DFT results

vdW-DF2 run on hexafluoroacetylacetone (enol) adsorbed on TiN(111), with a full layer of NH in the places of the next N, undissociated, 1.08 molecules/nm² (remark: an idealized termination; a bond of the surface opens) finished: d_min(O_ads-Ti_surf) = 1.93 Å